Calculated properties

Compound	Space group	Case	Functional	Remark	Result
Fe₂RuSn₃	Imma	-	PBEsol+DMFT	-	maximum dynamically screened moment of a d shell in the paramagnetic state 2.202 Bohr magnetons; highest instantaneous on-site magnetic moment of the d electrons 2.498 Bohr magnetons
SrCa₂PSb	P4mm	-	DFT (r2SCAN)	-	G_Hill 16.60 GPa; isotropic Young's modulus in the Voigt–Reuss–Hill (VRH) scheme 41.92 GPa; single-crystal elastic constant C11 78.24 GPa; single-crystal elastic constant C12 9.66 GPa; single-crystal elastic constant C13 19.03 GPa; single-crystal elastic constant C33 31.35 GPa
CaNi₂In₂(100) slab	I4/mmm	6.5 Å film	v2-sregTM	-	work function Φ 4.11 eV
Zr2Pt2AlBi	I-42d	-	r2SCAN+SOC	-	calculated min. direct gap 0.968 eV
MgZn₂O₃	C222₁	point defect Ca_{Mg}, 1 in 8	DFT (PBEsol)	-	substitution energy E_sub -0.20 eV
La2Ni2GeSi	P-6m2	-	hybrid DFT (HSE06)	-	N(E) within ~0.2 eV of E_F 0.582 states/eV per atom
Cd3HgS3Te	Pmm2	Cl substituting for S (site 2 of 3), 8.33% Cl	OFR2	-	calculated width of the largest electronic gap close to E_F 0.244 eV; calculated highest occupied to lowest unoccupied eigenvalue gap 0.000 eV
AlNbC₂(101̄0) slab	R3̄m	9.0 Å film	DFT (r2SCAN)	-	calculated bandgap 0.00 eV
Mg₂NiAu₄	I4/mmm	point defect V_{Ni}⁰, 28-atom cell	DFT (r2SCAN)	-	average nearest-neighbor outward relaxation at the defect site -0.003 Å; greatest distance moved by any host atom 0.069 Å
La₂Ni₂Ga	C2/c	-	BEEF-vdW	doubtful: it includes the strain energy of another functional's geometry	formation energy from the elements -0.50 eV atom⁻¹
CaYPt₂	Fm3̄m	-	DFT (r2SCAN)	-	N(E) within ~0.4 eV of E_F 0.410 states/eV per atom
indium(III) telluride(0001) slab	R3̄c	10.0 Å film	DFT-LDA	doubtful: it includes the strain energy of another functional's geometry	E_surf 0.11 J m⁻²
WMo₂Se₆	-	point defect Se_{Mo}⁰ (site 1 of 2) in a sheet, 27-atom cell	LAK	-	conduction band minimum below the vacuum level 4.71 eV
Sb₄In₂SeS₇Cl₂	P1	-	PET-OMAD-S (machine-learned potential)	-	formation energy from the elements -0.49 eV atom⁻¹
HfZrSn₂S₈(100) slab	I4̄m2	4.2 Å film	r2SCAN+D3(BJ)-ATM	-	valence band maximum below the vacuum level 6.10 eV
BaCo₂P₄	I4/mmm	point defect Fe_{Co}, 1 in 8	hybrid DFT (HSE06)	doubtful: it includes the strain energy of another functional's geometry	substitution energy E_sub 0.74 eV